| Formula | Symmetry | System | Theory | Remark | Result |
|---|---|---|---|---|---|
| Ru | P63/mmc | atomic Si adsorbate on the (0001)-oriented surface, unreconstructed, with the A step (close-packed, with a square microfacet), on the vicinal (01-19) surface with terraces 10.5 Å wide on average, between A and B steps in turn, one Si per 8.1 Å of step, with Si at the step, in an hcp hollow, bonded to 1 Ru of the terrace and 2 Ru of the step's edge | PBEsol | - | height relative to the unrelaxed step edge 1.55 angstrom; lateral distance from the unrelaxed step edge (positive towards the lower terrace) -0.76 angstrom; minimum Si-Ru distance 2.32 angstrom |
| amorphous InGaZnO4 (cooled at 270 K/ps) | - | O atom (bonded to 3 In and 1 Zn; 3.42 Å from the defect) at an O vacancy (charge +2; the missing O was bonded to 1 In and 2 Ga; nearest metals Ga at 2.0 Å, In at 2.1 Å, In at 2.8 Å, Ga at 3.0 Å and Ga at 3.1 Å) | LAK on r2SCAN geometries | such values missed their lab check; a learned potential made the glass | ¹⁷O quadrupole coupling C_Q (eQV_zz/h) -0.95 MHz |
| model 4 of the polar SiO2/4H-SiC interfaces | - | C atom (bonded to 3 Si at 1.88 to 1.90 Å and 1 P at 1.89 Å; bonded to the added P; 1.3 Å into the 4H-SiC from the interface at the Si face (0001) of 4H-SiC) at a C dangling bond (backed by three C, a C on a Si site of the top layer) with P in place of the C (charge 0; 0.6 Å into the 4H-SiC from the interface at the Si face (0001) of 4H-SiC) in a stack | HSE06 ΔSCF | atoms' shifts narrowly missed their lab check; one small model of the interface | C 1s core-level shift (CLS) referenced to the average binding energy inside the 4H-SiC with the defect absent 0.35 eV |
| monoclinic (P21/c) Hf0.5Zr0.5O2 with Sr on 3.12% of the cation sites and compensating vacancies on 1.56% of the O sites | - | clamped to the polar phase's (001) plane at -1% biaxial strain, in its own lowest orientation, one quasi-random Zr16Hf15SrO63 cell | r2SCAN+rVV10 | not checked against measurements | total energy difference with respect to the Pca2_1 ferroelectric film -17.1 meV per formula unit |
| Si–N bond-breaking reaction of Si(NH2)2(OH)-N(SiH3)2 (a cluster representing silicon nitride) with HF and HCl in water | - | associative mechanism, 3 additional explicit waters, preformed etchant complex at 1 mol/L | PBE0-D3(BJ)/SMD//B3LYP-D4 | this method missed its lab check; the change with temperature is unreliable; probably overstates the barrier, as another protonated group would leave first; ωB97M-V's Si-N barriers are far below those from measured etch rates | per-bond log10 TST rate (rate in s⁻¹) for 1 M preassociated etchant at T = 80 °C 4.7 |
| theta-Al2O3 | C2/m | N on O's site next to Si on Al's site, charge +1, at a 3-fold site of O, C1 symmetry, atom: the defect's N, with 1 Si and 2 Al as neighbours | r2SCAN | - | ω_E (stiffest axis, all other atoms clamped) 809 cm-1; second-highest vibrational wavenumber from the single-atom partial Hessian (all other atoms frozen) 670 cm-1; lowest vibrational wavenumber from the single-atom partial Hessian (all other atoms frozen) 423 cm-1 |
| baddeleyite (ZrO2) | - | complex of Ca on the Zr site and Cl on the O site, charge 0, spin 1/2, on the O site with 3 Zr at a mean 2.09 Å, about C1 symmetry, nucleus: Zr with 6 O at 2.06 to 2.19 Å and 1 Cl at 2.48 Å, 4.42 Å from the atom with the most spin | HSE06 | this charge is never the stable one | ⁹¹Zr quadrupole coupling constant C_Q -33.5 MHz; asymmetry parameter of the electric-field-gradient (EFG) tensor 0.45; local spin population from Voronoi analysis 0.002 electrons |
| rutile SnO2 | - | complex of In on the Sn site and N on the O site, charge +3, spin 1/2, about C1 symmetry, nucleus: Sn with 6 O at 2.02 to 2.24 Å, 3.1 Å from the atom with the most spin | HSE06 | the isotropic part lacks core polarization | A(¹¹⁹Sn) principal value (smallest in magnitude) -178 MHz; principal ¹¹⁹Sn hyperfine coupling constant of intermediate magnitude -179 MHz; largest-magnitude principal value of the ¹¹⁹Sn hyperfine tensor -215 MHz |
| wurtzite ZnO | P63mc | Ba on the Zn site, neutral charge state, isotropic average | HSE06 (partly with r2SCAN force constants) + T-matrix and Boltzmann transport | the same calculation in r2SCAN missed its lab check; may not be converged in the phonon mesh | lattice thermal conductivity κ_L (300 K, 1e17 defects/cm³) 54.0 W m⁻¹ K⁻¹; phonon heat conductivity for 1 × 10¹⁸ defects per cubic centimetre at 300 K 52.4 W m⁻¹ K⁻¹; lattice thermal conductivity κ_l (300 K, 1e19 defects/cm³) 44.7 W m⁻¹ K⁻¹; phonon thermal conductivity at 300 K and a defect density of 1 × 10²⁰ cm⁻³ 28.1 W m⁻¹ K⁻¹; lattice thermal conductivity at 300 K for a defect concentration of 1 × 10²¹ cm⁻³ 10.8 W m⁻¹ K⁻¹ |
| MoC | P-6m2 | Zn on the C site, chemical potentials bounded by the elemental phases or spontaneous vacancy formation, competing compounds not considered | r2SCAN | not checked against measurements | Zn impurity formation energy in the Mo-rich limit, referenced to bulk Zn 5.38 eV; Zn impurity formation energy in the C-rich limit, referenced to bulk Zn 5.81 eV |
| cubic SrTiO3 (Pm-3m) with F on 2.08% of the O sites (1.0×10²¹ cm⁻³) | - | periodic array of neutral dopants, at the undoped r2SCAN lattice, no spin-orbit coupling | LAK on r2SCAN geometries | not checked against measurements; forms that distort the whole host were lower | shift of the lowest VBM sublevel (doped − undoped) -0.228 eV; SW of the lowest VBM sublevel 15 %; shift caused by doping in the second lowest of the levels split from the top of the valence band -0.055 eV; spectral weight carried by the second-lowest component of the split valence band maximum 49 %; change on doping of the energy of the third-lowest level split off the valence band edge 0.011 eV; share of spectral weight in the third-lowest sublevel of the split VBM 33 % |
| Si3H8* dissociation to SiH3SiHSiH3* and H* on the Co/Si-terminated CoSi(100) surface at a preadsorbed PF3 coverage of 4.3 nm⁻² | - | 1.17 nm² of surface per periodic cell | RPBE//rev-vdW-DF2 | not checked against measurements; an adsorbate has partly split | ΔE of reaction with adsorbates at infinite separation 1.11 eV |
| VC | Fm-3m | under [111] uniaxial tensile stress | r2SCAN | run without spin, though a magnetic state lies lower at the highest stress | effective elastic modulus of the slowest sound wave at tensile strain ε = 5% 179.7 GPa; effective elastic modulus of the slowest sound wave at tensile strain ε = 7.5% 155.1 GPa |
| low quartz (SiO2) | - | complex of S on the O site and a Si vacancy defect, charge +1, spin 1/2, about C1 symmetry, nucleus: S with 2 O at 1.57 to 1.59 Å, part of the defect and with the most spin | PBEsol on HSE06 geometries | this charge is never the stable one; the sign means little, as η is near 1 | quadrupole coupling constant (QCC) eQV_zz/h for sulfur-33 36.6 MHz |
| vitreous Ga2O3 | - | reaction Ga-O + HF → Ga-F + H-O of one molecule with one Ga-O bond, pristine site before the molecule arrives: 1.78 Å Ga–O bond selected for low product energy, Ga coordinated by 4 O, leaving O by 2 Ga, angle to the bond 140° | r2SCAN+rVV10 | a learned potential made the glass | net charge on the attacked Ga by Bader partitioning 1.94 e; AIM charge on the departing oxygen atom -1.29 e |
| N_Si + H near the Si2N2O/Si(001) interface | - | in the silicon, 3.9 Å away from interface 1 | HISS | one site in one model; an unsure charge correction; the same calculation in HSE06 missed its lab check | trap energy E_T − E_V for the +2/+1 transition, referenced to the Si valence band 0.24 eV |
| gas-phase abstraction Ru(cod)(CO)3 + H → Ru(cyclo[CH2CH2CHCHCH2CHCHCH])(CO)3 + H2 | - | cod: 1,5-cyclooctadiene | transition-state theory with Eckart tunneling on ωB97M-V//ωB97X-D3(BJ) | not checked against measurements | log₁₀ reaction probability per collision (100 °C, high-pressure limit) -4.2; log₁₀ reaction probability per collision (200 °C, high-pressure limit) -3.8; log₁₀ reaction probability per collision (300 °C, high-pressure limit) -3.6; log₁₀ reaction probability per collision (400 °C, high-pressure limit) -3.3 |
| *MoO2Br2 + *SiH3 → *MoO2Br + *SiH3Br on Si-terminated Mo5Si3(110) | - | - | RPBE//rev-vdW-DF2 | a much lower path may exist; further bonds break past the saddle | transition-state energy relative to the separately adsorbed reactants 1.74 eV |
| β-ZrF4 (-111) surface | - | ligand transfer F* + Al(CH3)3 → CH3* + AlF(CH3)2, which hands CH3 to a top Zr atom (originally bonded to 6 F), simulation cell with a 1.80 nm² cross-section parallel to the surface | RPBE//r2SCAN+rVV10 | r2SCAN+rVV10 missed its lab check on barriers; a higher saddle may lie on the way; a lower path may exist; a more strongly bound state lies off this path | overall activation barrier including product desorption (maximum energy increase from any state to a subsequent one) 0.75 eV |
| La-doped HfO2/SiO2 on Si(001) | - | added F atom (bonded to 1 Si at 1.66 Å and 2 La at 2.67 to 2.68 Å; at the SiO2/HfO2 interface nearest the channel's upper face) at an O vacancy with added F (charge +1; at the SiO2/HfO2 interface nearest the channel's upper face) in a stack | HSE06 | one small model of the interface | IAO partial charge on F in the ground state -0.48 e |
| Ni2Si | Pnma | P interstitial, P_Si plus the kicked-out Si atom, p_P2 = 1 bar, competing compounds not considered | PBEsol on rescaled r2SCAN geometries | not checked against measurements; the lowest interstitial has a host atom off its site, which may take a high barrier to reach; in the undisturbed crystal it would dissolve less, bind to vacancies more strongly and perhaps move faster | log₁₀ c_eq (dissolved P atoms per host atom, T = 100 °C) -32.5; log₁₀ c_eq (dissolved P atoms per host atom, T = 400 °C) -20.4; log₁₀ c_eq (dissolved P atoms per host atom, T = 800 °C) -14.7 |
| zinc blende GaP | F-43m | As interstitial, defects of charge -1 at 1 × 10²⁰ cm⁻³, no scattering by free electrons or holes | r2SCAN + T-matrix and Boltzmann transport | this method missed its lab check on dopants that give free carriers; the defect's scattering is probably a little low | mean defect scattering rate of 0.5 THz phonons 0.16 ns⁻¹; mean defect scattering rate of 1 THz phonons 5.0 ns⁻¹; mean defect scattering rate of 1.5 THz phonons 140 ns⁻¹; mean defect scattering rate of 2 THz phonons 180 ns⁻¹; mean defect scattering rate of 3 THz phonons 100 ns⁻¹ |
| HfZrO4 | Pc | complex of Al on the Hf site and Si on the Hf site, polar orthorhombic phase, Hf and Zr in alternate (001) planes, charge 0, spin 1/2, about C1 symmetry, nucleus: Zr with 7 O at 2.02 to 2.37 Å, 2.15 Å from the atom with the most spin | DD-PBE0 on HSE06 geometries | a lower, rearranged state exists; the isotropic part lacks core polarization | ⁹¹Zr anisotropic hyperfine coupling constant b (A∥ = a + 2b) -0.61 MHz |
| self-trapped holes (a peroxide at charge +2) in amorphous In-Ga-Zn oxide (In:Ga:Zn = 1:1:2) | - | on atoms within a few Å of an O site at the top of the valence band, originally bonded to Zn at 1.95 Å, Zn at 2.02 Å, In at 2.12 Å, In at 2.35 Å, Fermi level at the conduction band minimum, against the perfect film | HISS | a learned potential made the glass; not checked against measurements, and a related check on crystals missed; one site in one model | ΔE_f (charge +2) 4.17 eV |